Calculated properties

We ran HSE06 on Li on Al's site next to Zn on Al's site in wurtzite AlN (space group P63mc) (charge -1, spin 1, about Cs symmetry, nucleus: Al with 4 N at 1.87 to 1.91 Å, 1.91 Å from the atom with the most spin) and found that its quadrupole coupling eQVzz/h of ²⁷Al is 5.52 MHz, its field-gradient asymmetry η is 0.46, its net spin on the atom (in its Voronoi cell) is 0.001 electrons, its net s spin on the atom (in its PAW sphere) is -0.003 electrons, its net p spin on the atom (in its PAW sphere) is -0.005 electrons and its net d spin on the atom (in its PAW sphere) is 0.004 electrons. We ran DD-PBE0 on HSE06 geometries on the carbon-carbon pair (CO–CAl) in sapphire (alumina) (charge 0, spin 1/2, about C1 symmetry, nucleus: Al with 5 O at 1.83 to 1.98 Å and 1 C at 2.23 Å, 2.23 Å from the atom with the most spin) and found that its quadrupole coupling eQVzz/h of ²⁷Al is 3.25 MHz and its net spin on the atom (in its Voronoi cell) is 0.026 electrons.